1. CsCl-type CoSi (Pm-3m), Ta substituting for Co, 1 in 16: MACE-MPA-0 (machine-learned potential) ΔE_sub 1.52 eV
2. hexagonal Ba5Al5P (P-6m2, hexagonal), Y incorporated on the Ba sublattice (Y(Ba)) (9-fold site), 1 of 15 replaced: PET-MAD-S 1.6 (machine-learned potential) ΔE_sub 0.56 eV
3. hexagonal CaPt4Ga6 (P-6m2, hexagonal), Si incorporated on the Ga sublattice (Si(Ga)) (5-fold site), 1 of 18 replaced: SevenNet-0 (machine-learned potential) ΔE_sub -0.30 eV
4. tetragonal Nb3B2 (P4/mbm, tetragonal), Ga incorporated on the Nb sublattice (Ga(Nb)) (12-fold site), 1 of 18 replaced: BEEF-vdW (remark: doubtful: it includes the strain energy of another functional's geometry) ΔE_sub 0.80 eV
5. monoclinic Ga3Al5As7Sb (Cm, monoclinic), Hg incorporated on the Ga sublattice (Hg(Ga)) (site 2 of 3), 1 of 6 replaced: DFT-r2SCAN ΔE_sub 1.80 eV
6. hexagonal Ca2AuZn2As3 (P6_3/mmc, hexagonal), Sb incorporated on the As sublattice (Sb(As)) (3-fold site), 1 of 18 replaced: DFT-PBEsol ΔE_sub 0.62 eV
7. RhP3 (Im-3), Ag substituting for Rh, 1 in 8: PET-OMat-S (machine-learned potential) ΔE_sub 3.48 eV
8. Ti2WAl (P4/mmm), Ga substituting for Al, 1 in 8: DFT-r2SCAN ΔE_sub -0.18 eV
9. brownmillerite Ca2Al2O5, Ta incorporated on the Ca sublattice (Ta(Ca)), 1 of 8 replaced: DFT-HSE06 ΔE_sub 6.18 eV
10. L12 AuCu3 (Pm-3m), Ag substituting for Au, 1 in 8: r²SCAN+SOC ΔE_sub 0.59 eV
11. ilmenite-type MgTiO3, Ge incorporated on the O sublattice (Ge(O)), 1 of 24 replaced: DFT-HSE06 ΔE_sub 10.33 eV
12. tetragonal BaAuSn3 (I4mm, tetragonal), Cd incorporated on the Au sublattice (Cd(Au)), 1 of 5 replaced: DFT-HSE06 (remark: doubtful) ΔE_sub 0.86 eV